DFT results

r2SCAN+rVV10 gives GeAsTe3 (P21/m) a mean Bader charge on germanium atoms of 0.43 e, a mean Bader charge on arsenic atoms of 0.18 e and a mean Bader charge on tellurium atoms of -0.20 e.

DFT (r2SCAN) predicts that GaSm3 (Pm-3m) has a mean Bader charge on samarium atoms of 0.62 e and a mean Bader charge on gallium atoms of -1.85 e.

r2SCAN+rVV10 predicts that Br3Pt (R-3) has a mean Bader charge on platinum atoms of 0.51 e and a mean Bader charge on bromine atoms of -0.17 e.

r2SCAN+rVV10 gives C8H6N2O4 (C2221) a mean Bader charge on carbon atoms of 0.47 e, a mean Bader charge on hydrogen atoms of 0.28 e, a mean Bader charge on oxygen atoms of -0.98 e and a mean Bader charge on nitrogen atoms of -0.78 e.